hybrid DFT (HSE06) run on MgCdSSe in Pmn21, (100) facet, 10.4 Å thick film finished: specific surface energy = 0.39 J/m^2
PET-MAD-S 1.6 (machine-learned potential) run on Ga2AlN2P in P63mc finished: Hill shear modulus = 74.08 GPa, VRH Young's modulus = 189.4 GPa, single-crystal elastic constant C11 = 228.2 GPa, single-crystal elastic constant C12 = 89.04 GPa, single-crystal elastic constant C13 = 87.94 GPa, single-crystal elastic constant C33 = 305.1 GPa
SevenNet-l3i5 (machine-learned potential) run on GaAl6P6As in R3m, neutral F interstitial, 42-atom cell, from the pure elements finished: E_form = -2.76 eV
DFT (r2SCAN) run on Mg4RhNi in I422, neutral magnesium-site vacancy (V_{Mg}), calculated in a cell of 24 atoms finished: mean outward NN displacement Δr around the defect = -0.019 Å, largest host-atom relaxation distance = 0.174 Å
DFT-PBEsol run on InAlP2 in I-42d, (110) facet, 8.0 Å thick film finished: ionisation energy = 5.55 eV
TM run on IrCuZnGa in I-4m2, (100) facet, 3.8 Å thick film finished: density of states N(E) averaged over approximately E_F ± 0.2 eV = 0.380 states/eV per atom
AM05 run on Ta4ReWMn2 in Pmm2 finished: E_f = -0.23 eV atom⁻¹
DFT (r2SCAN) run on Co3NiCu3 in R3m finished: volume = 11.1 Å³/atom